Calculations on the point defect Agᵢ in Sc₂O₃ [R-3c] with r²SCAN, against HSE06's band edges yield a donor ionization energy of 0.96 eV, a min(E_T − E_V, E_C − E_T) for the deepest defect level of 1.75 eV and an acceptor charge transition level referenced to the VBM of 5.07 eV.
Calculations on the (211) surface of PrNi2Bi2 [P4/nmm] (no spin) with DFT-r2SCAN yield a γ_surf of 0.70 J/m2.
Calculations on the Gd₂PdAl₃ (101) surface [P2₁/m] with DFT-r2SCAN yield a workfunction of 3.19 eV.
Calculations on the Mn₁₀Sn₃Ge₃ (10-10) surface [P-62m] with DFT-r2SCAN yield a workfunction of 4.55 eV.
With G0W0@r²SCAN, we obtain for Na₂Zn(PO₄)(OH) [P2₁/c] (start: r²SCAN) a smallest direct quasiparticle gap from G0W0 on top of r2SCAN of 7.28 eV and a difference between the direct and fundamental band gaps (G0W0 from r2SCAN) of 0.04 eV.
With DFT-r2SCAN, we obtain for Nb₂Sn [P4₂/mnm] a crystal density of 8.84 g/cc, an energy relative to the most stable decomposition products of 89 meV/atom, a crystal binding energy relative to isolated atoms of 5.49 eV per atom and a total density of states (TDOS) at E_F of 0.88 per eV per atom.
Calculations on the ZrTi₄N₆ (001) surface [Cmcm] with DFT-r2SCAN yield a workfunction of 3.99 eV.
With DFT-r2SCAN, we obtain for ScZn₂Ge₂ [Cmcm] a G-modulus of 59 GPa and a Young's modulus (Y) of 146 GPa.